Simulation summary

oxygen vacancy near the a-SiO<sub>2</sub>/a-InGaZnO<sub>4</sub> interface (model 2), 2-coordinated site (all Si) in amorphous SiO<sub>2</sub>, 2.9 Å away from interface 1; r2SCAN (remark: one site in one model; shallow levels aren't counted; includes a wider rearrangement of the stack; the carrier is trapped on other atoms nearby); equilibrium charge state for E<sub>F</sub> = E<sub>VBM</sub> of a-InGaZnO<sub>4</sub>: 2 e; charge state of lowest formation energy at the conduction band minimum of amorphous InGaZnO<sub>4</sub>: 0.00 e